Simulation summary

dissociative attachment of a free electron to an isolated CoO molecule to form Co⁻ and O
functional: CCSD(T)//ωB97X-D3(BJ)
remark: not checked against measurements; some of this molecule's thresholds have a large triples correction
thermochemical threshold energy at 0 K: 3.43 eV